Computed values

Within r2SCAN, a pyrite-type osmium disulfide(111) slab is found to have a surface formation energy of 1.82 J/m2.
Within r2SCAN+U+rVV10, a MnTaOF₅·4H₂O(101̄) slab (P2₁) (remark: perhaps lowered by a distortion) is found to have a surface formation energy of 0.24 J/m2.
a Sc₂Ni₂Si₃(131) slab (Cmcm) (without spin polarization) was studied in r2SCAN, where its surface formation energy equals 1.83 J/m2.
Within r2SCAN+D4, a C₂ONSF(403) slab (Pca2₁) is found to have a surface formation energy of 0.13 J/m2.